Simulation summary

Formula; Space group; Theory; Volume per atom [Å^3/atom]
Cs₂BeAlTiO₄(AsO₄); Pc, monoclinic; DFT (r2SCAN); 16.7